First-principles data

beta-Ga2O3, interstitial lithium adjacent to gallium-site lithium, charge 0, spin 1/2, on the Ga site with 4 O at a mean 1.84 Å, about C1 symmetry, nucleus: Li with 4 O at 1.79 to 2.10 Å, 1 Li at 2.24 Å and 1 Ga at 2.54 Å, part of the defect, 1.9 Å from the atom with the most spin / DFT-HSE06 (remark: a lower, rearranged state exists) / isotropic ⁷Li hyperfine coupling a -1.20 MHz / axial ⁷Li hyperfine coupling b (A∥ = a + 2b) 3.27 MHz / quadrupole coupling eQVzz/h of ⁷Li -0.28 MHz / field-gradient asymmetry η 0.60 / net spin on the atom (in its Voronoi cell) 0.001 electrons
diamond cubic Si (Fd-3m), Pt on Si's site next to interstitial Li, charge 0, spin 1/2, about C1 symmetry, nucleus: Li with 9 Si at 2.44 to 2.76 Å and 1 Pt at 2.50 Å, part of the defect, 2.5 Å from the atom with the most spin / r²SCAN on HSE06 geometries (remark: the ground state is unsure) / isotropic ⁷Li hyperfine coupling a -0.51 MHz / axial ⁷Li hyperfine coupling b (A∥ = a + 2b) -0.61 MHz / quadrupole coupling eQVzz/h of ⁷Li 0.18 MHz / net spin on the atom (in its Voronoi cell) 0.015 electrons
B1 MgO, magnesium vacancy defect adjacent to magnesium-site lithium, charge -1, spin 1, about C2v symmetry, nucleus: Li with 6 O at 2.08 to 2.24 Å, part of the defect, 2.22 Å from the atom with the most spin / DFT-HSE06 / isotropic ⁷Li hyperfine coupling a -1.28 MHz / axial ⁷Li hyperfine coupling b (A∥ = a + 2b) -1.09 MHz / quadrupole coupling eQVzz/h of ⁷Li 0.03 MHz / net spin on the atom (in its Voronoi cell) -0.006 electrons / net p spin on the atom (in its PAW sphere) -0.001 electrons
wurtzite GaN (P63mc), Ge on Ga's site next to Li on Ga's site, charge 0, spin 1/2, about Cs symmetry, nucleus: Li with 3 N at 1.95 to 2.01 Å, part of the defect, 2.43 Å from the atom with the most spin / r²SCAN on HSE06 geometries / isotropic ⁷Li hyperfine coupling a -7.34 MHz / axial ⁷Li hyperfine coupling b (A∥ = a + 2b) 2.29 MHz / quadrupole coupling eQVzz/h of ⁷Li -0.38 MHz / net spin on the atom (in its Voronoi cell) 0.018 electrons
wurtzite AlN (P63mc), C on N's site next to Li on Al's site, charge 0, spin 1/2, about Cs symmetry, nucleus: Li with 3 N at 1.89 to 2.00 Å, part of the defect, 3.36 Å from the atom with the most spin / DFT-HSE06 (remark: this charge is never the stable one) / isotropic ⁷Li hyperfine coupling a 0.06 MHz / axial ⁷Li hyperfine coupling b (A∥ = a + 2b) 0.57 MHz / quadrupole coupling eQVzz/h of ⁷Li -0.50 MHz / field-gradient asymmetry η 0.45 / net spin on the atom (in its Voronoi cell) 0.000 electrons